Calculated properties

aqueous conversion of [Mg(C2O4)(H2O)4] (octahedral, singlet, ligand bound by 2 carboxyl O) to [Mg(C2O4)(H2O)3] (trigonal bipyramidal, singlet, ligand bound by 2 carboxyl O), balanced by liquid water; ligand, in any protonation state: oxalate by LC-ωPBE-D3(BJ)/SMD//B3LYP-D4 with no outer waters (remark: not checked against measurements) => standard Gibbs energy change at 25 °C 9.8 kJ/mol
aqueous conversion of [Ca(C5H7O2)(H2O)5]⁺ (pentagonal bipyramidal, singlet, ligand bound by 2 carbonyl O) to [Ca(C5H7O2)(H2O)6]⁺ (dodecahedral, singlet, ligand bound by 2 carbonyl O), balanced by liquid water; ligand, in any protonation state: acetylacetonate by LC-ωPBE-D3(BJ)/SMD//B3LYP-D4 with no outer waters (remark: not checked against measurements) => standard Gibbs energy change at 25 °C 17.4 kJ/mol
the aqueous conversion of [Fe(C2H3N3)(H2O)5]²⁺ (octahedral, quintet, ligand bound by 1 ring N, protonated at ring N) to [Fe(C2H3N3)(H2O)4]²⁺ (trigonal bipyramidal, quintet, ligand bound by 1 ring N, protonated at ring N), balanced by liquid water; ligand, in any protonation state: 1,2,4-triazole by LC-ωPBE-D3(BJ)/SMD//B3LYP-D4 with no outer waters (remark: not checked against measurements) => standard Gibbs energy change at 25 °C 18.9 kJ/mol
aqueous conversion of H2P2O7²⁻ (singlet, protonated at phosphoryl O ×2) to H2P2O7²⁻ (singlet, closed by a hydrogen bond from an acidic OH to another of its oxygens, protonated at phosphoryl O ×2), ligand, in any protonation state: pyrophosphate by ωB97M-V/SMD//B3LYP-D4 with 12 explicit outer waters and a learned potential's vibrations (remark: not checked against measurements; unsure by about 10 kJ/mol) => standard Gibbs energy change at 25 °C 14.0 kJ/mol
aqueous conversion of C10H17N2O8⁺ (singlet, protonated at amine N ×2 and carboxyl O ×3) to C10H17N2O8⁺ (singlet, protonated at amine N and carboxyl O ×4), ligand, in any protonation state: ethylenediaminetetraacetate by PBE0-D3(BJ)/SMD//B3LYP-D4 with no outer waters (remark: not checked against measurements) => standard Gibbs energy change at 25 °C -1.8 kJ/mol
aqueous conversion of [Sn(C2H4NO2)(H2O)2]⁺ (seesaw, singlet, ligand bound by 1 amine N and 1 carboxyl O) to [Sn(C2H5NO2)(OH)(H2O)]⁺ (trigonal pyramidal, singlet, ligand bound by 1 carboxyl O, protonated at amine N), balanced by liquid water; ligand, in any protonation state: glycinate by ωB97M-V/SMD//B3LYP-D4 with 12 explicit outer waters and a learned potential's vibrations (remark: not checked against measurements; unsure by about 10 kJ/mol) => standard Gibbs energy change at 25 °C 9.0 kJ/mol
the aqueous conversion of [ZrF(OH)(H2O)6]²⁺ (dodecahedral, singlet) to [ZrF(OH)(H2O)5]²⁺ (pentagonal bipyramidal, singlet), balanced by liquid water by PBE0-D3(BJ)/SMD//B3LYP-D4 with no outer waters (remark: not checked against measurements) => standard Gibbs energy change at 25 °C -15.5 kJ/mol
aqueous conversion of [Ru(C7H3NO4)(H2O)3]⁺ (distorted octahedral, doublet, ligand bound by 2 carboxyl O and 1 ring N) to [Ru(C7H3NO4)(H2O)4]⁺ (octahedral, doublet, ligand bound by 1 carboxyl O and 1 ring N), balanced by liquid water; ligand, in any protonation state: dipicolinate by PBE0-D3(BJ)/SMD//B3LYP-D4 with no outer waters (remark: not checked against measurements) => standard Gibbs energy change at 25 °C 30.1 kJ/mol